DFT results

crystal; system; theory; remark; C_Q (e²qQ/h) of ¹¹⁵In [MHz]
a-InGaZnO4 at a low density of 5.24 g/cm³; In atom (bonded to 4 O at 2.00 to 2.14 Å), pristine structure from quench run 7; HSE06 on r2SCAN geometries; "such values missed their lab check, which had only other elements; a learned potential made the glass"; 302